Calculated properties

| compound | symmetry | case | functional | remark | result |
|---|---|---|---|---|---|
| monoclinic Hf<sub>3</sub>Se<sub>6</sub>Te<sub>2</sub>Zr | P2/m | neutral hydrogen interstitial (H<sub>i</sub>), 24-atom cell, from the pure elements | HSE06+D3(BJ) | doubtful: it includes the strain energy of another functional's geometry | formation energy 1.0 eV |
| rhombohedral P<sub>2</sub>S<sub>4</sub>Zr<sub>5</sub> | R-3m | arsenic incorporated on the phosphorus sublattice (AsP), 1 in 6 | HSE06+D3(BJ) | - | density of states within about 0.4 eV of the Fermi level 0.272 states/eV per atom |
| tetragonal Al<sub>4</sub>CuRh<sub>5</sub> | P4/mmm | neutral rhodium antisite on the aluminum site (RhAl) (8-fold site), 40-atom cell | r2SCAN | - | density of states within about 0.4 eV of the Fermi level 0.483 states/eV per atom |
| ScZrZn2 | P4/mmm | (110) surface, 9.2 Å film | PBEsol | - | density of states within about 0.2 eV of the Fermi level 0.916 states/eV per atom |
| monoclinic LaNi<sub>4</sub>O<sub>10</sub>Y<sub>3</sub> | Pm | - | r2SCAN | - | electron effective mass 2.24 m_e |
| monoclinic Al<sub>7</sub>Cu<sub>2</sub>Sc<sub>3</sub> | C2/m | germanium incorporated on the aluminum sublattice (GeAl) (6-fold site), 1 in 21 | r2SCAN | - | substitution energy 0.3 eV |
| Nb3VGa2C2 | P3m1 | - | HISS | - | density of states within about 0.4 eV of the Fermi level 0.332 states/eV per atom |
| monoclinic Cu<sub>2</sub>InSi(100) | P2<sub>1</sub>/m | 7.9 Å film | MACE-MPA-0 (machine-learned potential) | - | surface energy 0.9 J/m2 |
| tetragonal PtSb<sub>5</sub>Ti<sub>10</sub> | I422 | neutral titanium vacancy defect (VTi) (6-fold site), 32-atom cell, from the pure elements | OFR2 | doubtful: it includes the strain energy of another functional's geometry | formation energy 1.7 eV |
| tetragonal Ga<sub>2</sub>S<sub>2</sub>Te | I4<sub>1</sub>md | - | HSE06 | - | calculated widest gap near the Fermi level 3.065 eV; calculated gap between filled and empty levels 3.065 eV |
| hexagonal SrNiO<sub>3</sub> (strontium nickelate) | P6<sub>3</sub>mc | - | HSE06 | - | volume 12 Å³/atom |
| Fe3Ga2 | R-3m | (11-20) surface, 6.1 Å film | HSE12 | doubtful: the cells may be in different spin or electronic states, so their differences needn't come from the stated change | magnetic moment 1.7 μB/atom |